Simulation summary

Formula & Method & ΔE (ZrBeSi-type phase − this phase) [meV/atom] \\
\hline
half-Heusler ScPdSb & DFT (r2SCAN) & 245 \\